First-principles data

formula  space group  theory  result
Ru4Ta3Zr  Pmmm, no. 47  r2SCAN  ε″ (interband, 3 eV) 28; ε″ (interband, 5 eV) 14
Bi2Rh  Pnnm, no. 58  r2SCAN+rVV10  ε″ (interband, 3 eV) 25; ε″ (interband, 5 eV) 7.8
TaPd2Cu2  C2/m  r2SCAN  ε″ (interband, 0.5 eV) 16; ε″ (interband, 0.75 eV) 17; ε″ (interband, 1 eV) 31; ε″ (interband, 1.25 eV) 31; ε″ (interband, 1.5 eV) 35; ε″ (interband, 2 eV) 25
Pd12TaY3  P4/mmm, no. 123  r2SCAN  ε″ (interband, 3 eV) 25; ε″ (interband, 5 eV) 9.3